DFT results

Formula & Symmetry & Theory & Structural energy difference relative to the P41212 form [meV per atom] \\
\hline
fluorite-type SiO2 & Fm-3m & WC & 939.3 \\